{"formula": "BF3 on Si-CH3-terminated α-cristobalite SiO2(101) (4.9 Si-CH3 per nm²)", "case": "molecular adsorption, coverage 0.61 nm⁻²", "xc": "r2SCAN+rVV10", "net Bader charge on the adsorbate [e]": -0.04, "vacuum level shift on adsorption [eV]": 0.07}
{"formula": "monoclinic HfO2(001) on amorphous SiO2", "case": "Hf atom (bonded to 6 O at 1.94 to 2.58 Å; 2.3 Å from the defect's centre; 1.0 Å into the monoclinic HfO2 from the interface) at an O vacancy (charge 0; 2.6 Å into the monoclinic HfO2 from the interface) in a stack", "xc": "HSE", "remark": "one small model of the interface", "intrinsic-atomic-orbital (IAO) charge of Hf (ground state) [e]": 1.46}
{"formula": "a 5-atom Ir cluster on monolayer MoS2", "case": "lowest form found, unreacted with the surface", "xc": "rev-vdW-DF2", "remark": "the same calculation in r2SCAN+rVV10 missed its lab check; the program warned about an electronic state", "binding energy per atom against isolated adatoms (positive if bound) [eV]": 1.52, "energy to detach one atom as an isolated adatom [eV]": 2.49, "energy per atom relative to the bulk metal [eV]": 2.74, "binding energy per atom against free atoms (positive if bound) [eV]": 4.96}
{"formula": "wurtzite Al0.67Sc0.33N containing 16.7 at.% gallium relative to total cations", "case": "(0001) film, +1% epitaxial strain, one Al24Sc16Ga8N48 SQS supercell, single-domain state", "xc": "DFT-LDA", "remark": "the same calculation in r2SCAN+rVV10 missed its lab check", "piezoelectric constant d33,f of a clamped film (along its normal) [pm/V]": 17.18}